Computed values

Formula, Symmetry, Theory, Formation energy [eV per atom]
tetragonal Cs3BiBr6, I4/m, r2SCAN+rVV10, -1.6